First-principles data

compound; space group; case; lab value; functional; remark; result
Cd2HgS2Se; Cm; -; -; DFT (LDA); -; V/N 25.1 A^3/atom
TiWSi4; Amm2, orthorhombic; -1.2% isotropic strain within the (001) plane; -; DFT (r2SCAN); -; "a-axis lattice constant 3.803 Å; unit-cell edge length b 3.331 Å; lattice parameter c 13.06 Å; mass per unit volume 6.903 g/cm^3; ⟨d_NN⟩ 2.527 Å; shortest W–neighbor distance in the first coordination shell 2.583 Å"
ordered Sn0.5Ge0.5C2; P3m1, trigonal; -; -; DFT (r2SCAN); without LO-TO splitting; highest optical phonon frequency at Γ 1151 1/cm
orthorhombic SiSe2; Ibam; +0.75% biaxial strain in the (001) plane; unstrained SiSe2 (phase not stated): band gap 2.4 eV; PBEsol+D3; doubtful: it relaxed to a cell whose proportions differ from the given one's by over 8%; theoretical E_g 1.41 eV